We ran DFT-r2SCAN on the (110) surface of Zn3Al (space group P4/mmm) (9.8 Å film) and found that its surface energy is 1.10 J m-2.

We ran DFT-HSE06 on Nb₂RuTa₂ (space group C2/m) and found that its electronic density of states near the Fermi level (within about 0.4 eV) is 0.490 states/eV per atom.

We ran r2SCAN+rVV10 on PdS₂V (space group P6̄m2) and found that its electronic density of states near the Fermi level (within about 0.4 eV) is 0.577 states/eV per atom.

We ran N12 on As₂GeZn (space group P4̄m2) and found that its electronic density of states near the Fermi level (within about 0.4 eV) is 0.083 states/eV per atom.

We ran DFT-PBEsol on AlCuIrZr(110) (space group F4̄3m) (film thickness 8.9 Å) and found that its surface energy is 1.76 J m-2.

When a sheet of Pt3S2Se4 is calculated with DFT-r2SCAN, the ΔEf is -0.44 eV atom⁻¹.

We ran DFT-r2SCAN on a neutral F interstitial in K3NaP2O6F2 (space group P-3m1) (42-atom cell, from the pure elements) and found that its formation enthalpy is -0.21 eV.

We ran DFT-r2SCAN on Fe replacing Ni (site 1 of 2) in La₄Ni₃O₈ (space group I4/mmm) (1-in-6 replacement) (remark: doubtful: the cells may be in different spin or electronic states, so their differences needn't come from the stated change) and found that its substitutional energy is -1.38 eV.

When PbS₂Sn (space group P3̄m1) is calculated with DFT-r2SCAN, the cell length a is 4.164 Å, the length of lattice vector c is 20.44 Å, the density is 6.330 g cm⁻³, the mean NN distance is 2.937 Å and the shortest nearest-neighbor distance is 2.909 Å. Measurements on PbS2Sn (teallite, Pnma) find a density of 6.4 g/cm³.

We ran HSEsol on GeO₄Sr₂ (space group P2₁/c) and found that its theoretical maximum gap around the Fermi energy is 5.356 eV and its theoretical HOMO-LUMO gap is 5.356 eV.

When Si replacing Ga in CsGaSe₂ (space group C2/c) (1-in-8 replacement) is calculated with MS0 (remark: doubtful: it includes the strain energy of another functional's geometry), the substitutional energy is 2.11 eV.

We ran DFT-HSE06 on Fe replacing Co in B₆Co₄O₁₃ (space group I4̄3m) (1-in-8 replacement) (remark: not the ground state) and found that its theoretical HOMO-LUMO gap is 2.353 eV, its total spin moment ms of the cell is 25 Bohr magnetons and its largest local magnetic moment (spin contribution) is 3.659 Bohr magnetons.